PdAuPb (Cmcm), (010) surface
functional: the study of adsorption in HSE06+D4 (starting from r²SCAN's structures)
adsorption energy of C by HSE06+D4: 4.68 eV
adsorption energy of CH3 by HSE06+D4: 1.32 eV
adsorption energy of C less that of CH3 by HSE06+D4: 3.36 eV

Cd2SnSiP4 (I-4)
functional: r2SCAN meta-GGA
electronic permittivity by r2SCAN: 10.04

TiGeO4 (P-42_1m)
functional: r2SCAN meta-GGA
electronic permittivity by r2SCAN: 5.54

Ba2CrO4 (P21/c), (001) surface
functional: r2SCAN meta-GGA
surface energy: 0.6 J/m²

B2 TiZn, (110) surface
functional: r2SCAN meta-GGA
surface energy: 2.1 J/m²

TlAgSe (Pnma)
functional: HSE06 hybrid DFT
computed least direct gap: 1.22 eV
computed band gap with spin-orbit coupling: 1.06 eV
density: 8.64 g/cm³
energy above competing phases: 9 meV/atom
lab value: density = 8.93 g/cm³ (TiNiSi type, X-ray diffraction)

CaGd2O4 (Pnma), (001) surface
functional: r2SCAN meta-GGA
surface energy: 0.8 J/m²

Na7Sr8CaMn8H48 (F222)
functional: r2SCAN meta-GGA
remark: the magnetic order is undecided
largest atomic moment: 1.50 μB
magnetisation: 0.22 T
lead of parallel spins over the best other order: 2 meV per magnetic atom